First-principles data

α-cristobalite SiO2(101) with 4.9 single silanols per nm², C atom (in C6H18ClSb2Si2; bonded to 3 H and Si; one of 6 alike) of the adsorbed product of the step O-SbCl2* + Sb(SiMe3)3 → O-SbCl(Sb(SiMe3)2)* + SiMe3Cl (earlier: SbCl3 binds at O-H and loses Cl as HCl), coverage 0.61 per nm² by r2SCAN+rVV10 (remark: the product may have lower forms) → bond length C-H 1.09 Å, bond length C-Si 1.87 Å, height above the adsorbate-free surface's top heavy atom 4.3 Å
hafnium carbide HfC (space group No. 225), Mg interstitial (Mgᵢ) by r²SCAN (remark: not checked against measurements) → solution energy (against bulk Mg) 7.69 eV
beta-Ga2O3 (space group C2/m), F on O's site next to Zn on Ga's site, charge +1, spin 1/2, on the Ga site with 4 O at a mean 1.84 Å and the O site with 3 Ga at a mean 1.91 Å, about C1 symmetry, nucleus: O with 2 Ga at 1.90 to 2.03 Å and 1 Zn at 1.96 Å, with the most spin by r2SCAN on HSE06 geometries → quadrupole coupling eQVzz/h of ¹⁷O -6.80 MHz, net spin on the atom (in its Voronoi cell) 0.590 electrons
hydroxylated monoclinic HfO₂ (-111) facet with 2.3 terminal OH and 2.3 μ-OH groups per nm², C atom (in C5H7O2; bonded to O and 2 C; one of 2 alike) of reacted acetylacetone (enol) (split into C5H7O2 (on Hf) and H (on O)), adsorbate coverage of 0.76 per nm² by PBEsol ΔSCF on r2SCAN+rVV10 geometries (remark: not checked against measurements; other products may be lower; less sure, as electrons probably drifted into a level that the hole pulls down) → core-level C 1s binding-energy shift (relative to C bonded to O and 2 C in gaseous Hacac, C-O 1.25 Å, C-C 1.43 to 1.50 Å) -0.68 eV